Q: What does r²SCAN+rVV10 give for the reaction SiMe3(NMe2) → C5H14NSi* + H* (by C-H scission; SiMe3(NMe2) = (dimethylamino)trimethylsilane) on (0001) surface of cobalt with all fcc hollow sites occupied by hydrogen atoms (0.84 nm² of surface per supercell)?
A: The QTAIM charge of the reacting Co atom at the transition state is 0.29 e, the QTAIM charge of the reacting C atom at the transition state is 0.46 e and the QTAIM charge of the reacting H atom at the transition state is -0.08 e.